First-principles data

bilayer of MoSiGeN4 (N-Ge-N-Mo-N-Si-N from the bottom) on MoSi2N4 sliding from AbBcBbA BcCaCcB to AbBcBbA CaAbAaC stacking, atomic planes listed from the bottom, A/B/C for anions, layers strained to share one in-plane unit cell by r²SCAN+rVV10 (remark: not checked against measurements) → interlayer binding energy (in AbBcBbA BcCaCcB stacking) 26.99 meV/Å², sliding barrier (out of AbBcBbA BcCaCcB stacking) 15.80 meV per unit cell, sliding barrier per area (out of AbBcBbA BcCaCcB stacking) 2.146 meV/Å², sliding barrier (out of AbBcBbA CaAbAaC stacking) 11.70 meV per unit cell, peak interlayer shear stress (out of AbBcBbA BcCaCcB stacking) 612 MPa
antiparallel bilayer of GaSe-type AlSe sliding from AbbA BaaB to AbbA CbbC stacking, stacking sequence read from the bottom up, capital letters denote anions by rev-vdW-DF2 (remark: not checked against measurements; sensitive to the choice of valence shells) → interlayer binding energy (in AbbA CbbC stacking) 16.06 meV/Å², barrier to slide out of AbbA CbbC stacking 12.92 meV per unit cell, sliding barrier per area (out of AbbA CbbC stacking) 1.058 meV/Å², ΔE_s per unit cell, starting from AbbA BaaB stacking 12.73 meV per unit cell, peak interlayer shear stress (out of AbbA CbbC stacking) 252 MPa
ZrSSe/SnSe2 heterobilayer (ZrSSe on top, ordered S-Zr-Se from the bottom) under interlayer sliding from AbC AbC to AbC BcA stacking, atomic planes listed from the bottom, A/B/C for anions, layers strained to share one in-plane unit cell by rev-vdW-DF2 (remark: not checked against measurements; sensitive to the choice of valence shells) → AbC AbC-stacked interlayer binding energy 18.10 meV/Å², E_b for sliding from AbC AbC stacking 23.83 meV per unit cell, energy barrier per unit area for interlayer sliding away from AbC AbC stacking 1.934 meV/Å², barrier for layer sliding away from the AbC BcA registry 4.48 meV per unit cell, peak interlayer shear stress (AbC AbC start) 354 MPa
4-layer InSe with AbbA BccB CaaC AbbA stacking, stacking sequence read from the bottom up, capital letters denote anions by rev-vdW-DF2 (remark: not checked against measurements; sensitive to the choice of valence shells) → binding energy per interface between layers 15.87 meV/Å²
a 6-layer stack of MoS2 in AbA BcB CaC BcB CaC AbA stacking, sites lettered from the bottom, anions in capitals by rev-vdW-DF2 (remark: not checked against measurements; this method probably binds layers somewhat too strongly) → binding energy per interface between layers 22.66 meV/Å²
van der Waals heterostructure of monolayer GaSe on polar monolayer Al2Se3 (α-In2Se3 structure), 1×1 top layer, 1×1 polar bottom layer strained to fit, its intrinsic dipole pointing to GaSe above its fourfold side by optB86b-vdW (remark: not checked against measurements; sensitive to the choice of valence shells) → interlayer BE 18.92 meV/Å², spacing of the atomic planes bounding the van der Waals gap 3.230 Å
3L GaSe (AbbA BccB CaaC), stacking sequence read from the bottom up, capital letters denote anions by rev-vdW-DF2 (remark: not checked against measurements; sensitive to the choice of valence shells) → binding energy per interface between layers 15.63 meV/Å²
HfSSe/SnS2 heterobilayer (HfSSe on top, ordered Se-Hf-S from the bottom) under interlayer sliding from AbC AcB to AbC BaC stacking, atomic planes listed from the bottom, A/B/C for anions, layers strained to share one in-plane unit cell by rev-vdW-DF2 (remark: not checked against measurements; sensitive to the choice of valence shells) → E_bind in the AbC BaC configuration 18.10 meV/Å², activation energy for interlayer sliding from AbC BaC stacking 19.20 meV per unit cell, sliding barrier per unit area out of AbC BaC stacking 1.642 meV/Å², activation energy for interlayer sliding from AbC AcB stacking 11.10 meV per unit cell, τ_max for interlayer sliding out of AbC BaC stacking 372 MPa